Q: What does PET-OMat-S (machine-learned potential) give for chalcopyrite cadmium germanium diarsenide?
A: The heat of formation is -0.08 eV/atom.
Measurements on it find a formation enthalpy of -64.8 kJ/mol.

Task: estimate the PBEsol+D3(BJ) result for AsBi₂SbSeTe₅ (Pm) (remark: doubtful: it includes the strain energy of another functional's geometry).
Answer: heat of formation -0.13 eV/atom

Q: What does rVV10 give for S₅Se₃Sn₄ (R3m) (remark: doubtful: it includes the strain energy of another functional's geometry)?
A: The heat of formation is -0.39 eV/atom.

Q: What does DFT (PBE) give for Br₂Cl₃IPb₂Rb₂ (Pmm2) (remark: doubtful: it includes the strain energy of another functional's geometry)?
A: The heat of formation is -1.49 eV/atom.

Q: What does PET-OMat-S (machine-learned potential) give for palladium diarsenide (I4/mmm) (remark: doubtful: it includes the strain energy of another functional's geometry)?
A: The heat of formation is -0.03 eV/atom.

Q: What does MACE-MPA-0 (machine-learned potential) give for Co₅Fe₇NiPt (Amm2)?
A: The heat of formation is -0.03 eV/atom.

Task: estimate the DFT-LDA result for AlInGa4N6 (Cm) (remark: doubtful: it includes the strain energy of another functional's geometry).
Answer: heat of formation -1.01 eV/atom

Q: What does PBE+D3 give for an isolated sheet of rhombohedral diantimony triselenide (R-3m) (1L) (remark: doubtful: it includes the strain energy of another functional's geometry)?
A: The heat of formation is -0.21 eV/atom.

Q: What does r2SCAN meta-GGA give for KNaO₃Te (P3)?
A: The heat of formation is -1.63 eV/atom.

Q: What does PBE+D3(BJ) give for 1T-platinum(IV) selenide (P-3m1)?
A: The heat of formation is -0.37 eV/atom.

Task: estimate the PET-OMat-S (machine-learned potential) result for Ag3In (P-3m1).
Answer: heat of formation 0.02 eV/atom

Q: What does MACE-MPA-0 (machine-learned potential) give for GaInO₆Sc₂ (P-3m1)?
A: The heat of formation is -2.63 eV/atom.

Q: What does DFT-LDA give for InAl3As2Sb2 (Pm)?
A: The heat of formation is -0.27 eV/atom.

Task: estimate the DFT (PBE) result for NbSn2 (Fddd).
Answer: heat of formation -0.13 eV/atom

Task: estimate the DFT (PBE) result for LaPt2GeSi (Pmm2) (remark: doubtful: it includes the strain energy of another functional's geometry).
Answer: heat of formation -0.98 eV/atom

Q: What does PBE+D3(BJ) give for a sheet of Mo2SeTe3 (Pm) (1 layer)?
A: The heat of formation is -0.26 eV/atom.

Task: estimate the DFT-LDA result for BiSbSe₂Te (P2/m).
Answer: heat of formation -0.20 eV/atom

Q: What does DFT-LDA give for As₄KRbRe₄ (C2/m)?
A: The heat of formation is -0.06 eV/atom.

Task: estimate the SevenNet-l3i5 (machine-learned potential) result for S₈VZr (P422).
Answer: heat of formation -0.55 eV/atom

Q: What does SevenNet-l3i5 (machine-learned potential) give for Al₃AsP₂ (P3m1)?
A: The heat of formation is -0.60 eV/atom.

Task: estimate the PET-OMat-S+D3(BJ) (machine-learned potential) result for HfSe₄Zr (C2/m).
Answer: heat of formation -1.34 eV/atom

Q: What does SevenNet-0+D3(BJ) (machine-learned potential) give for an isolated sheet of Hf₂S₆Zr (P-31m) (1L)?
A: The heat of formation is -1.56 eV/atom.

Q: What does DFT (PBE) give for Tl6TaNbSe8 (P-43m)?
A: The heat of formation is -0.60 eV/atom.

Q: What does DFT (PBEsol) give for B20 MnSi (P213)?
A: The heat of formation is -0.57 eV/atom.
Experimentally, MnSi (P213) has a formation enthalpy of -60.7 kJ/mol (298 K).